DFT results

When a neutral Se interstitial in W4Se7Te (P3m1) (36-atom cell) is calculated with HSEsol, the calculated largest eigenvalue gap in the neighborhood of the Fermi level is 0.992 eV and the calculated gap between the highest occupied and lowest unoccupied levels is 0.992 eV.
When cesium hexafluorostannate(IV) (P-3m1, #164) is calculated with PET-MAD-S 1.6 (machine-learned potential), the average volume per atom is 19.1 Å3/atom.
When Al3GaN4 (P-43m, #215) is calculated with DFT (PBEsol), the a is 4.409 Å.
We ran DFT (PBE) on lutecium (0001) (P63/mmc, #194) (8.0 Å thin film) (remark: doubtful: it includes the strain energy of another functional's geometry) and found that its E_surf is 1.27 J m-2.
We ran DFT (PBEsol) on Al5As4Sb (I-4m2, #119) (remark: without LO-TO splitting) and found that its highest Γ-point phonon frequency is 373 cm⁻¹.
We ran DFT (PBE) on a Pb dopant on a Ga site (Pb_Ga) (site 3 of 3) in AlGa3As2P2 (P1, #1) (on 1 of 12 sublattice sites) (remark: doubtful: it includes the strain energy of another functional's geometry) and found that its substitution energy is 2.03 eV.
When a Zr dopant on a Ti site (Zr_Ti) in Au2Ti (I4/mmm, #139) (on 1 of 9 sublattice sites) is calculated with MACE-MPA-0 (machine-learned potential), the substitution energy is -0.29 eV.
When wurtzite indium monoantimonide (11-20) (7.0 Å thin film) is calculated with DFT-LDA (remark: doubtful: it includes the strain energy of another functional's geometry), the E_surf is 0.48 J m-2.